First-principles data

Calculations on gaseous Rh(O)H (name: hydridooxorhodium) with ωB97M-V//ωB97X-D3(BJ) (remark: a ground state's spin is unsure) yield a ΔE for anion relaxation from the neutral equilibrium structure of -0.10 eV.

Calculations on gaseous ReS2 (name: rhenium disulfide) with ωB97M-V//ωB97X-D3(BJ) yield a ΔE for anion relaxation from the neutral equilibrium structure of -0.10 eV.

Calculations on gaseous ZnO (name: zinc monoxide) with ωB97M-V//ωB97X-D3(BJ) (remark: spin-contaminated; the neutral has a lower form) yield a ΔE for anion relaxation from the neutral equilibrium structure of -0.08 eV.

Calculations on gaseous RuF (name: ruthenium monofluoride) with ωB97M-V//ωB97X-D3(BJ) (remark: not a one-electron transition, so may not be a spectrum's first strong band) yield a ΔE for anion relaxation from the neutral equilibrium structure of -0.05 eV.